First-principles data

| Formula | Symmetry | System | Functional | Result |
|---|---|---|---|---|
| hexagonal AlTi₄C₃ | P6₃/mmc | boron atom occupying a carbon lattice site (BC) (site 1 of 2), 16.7% B | TM | density of electronic states g(E) within roughly 0.4 eV on either side of the Fermi level 0.374 states/eV per atom |
| Ta4Rh5 | - | (100) film, about 8 Å thick ({110} on the underlying cubic axes) | hybrid DFT (HSE06) | theoretical band gap 0.0 eV |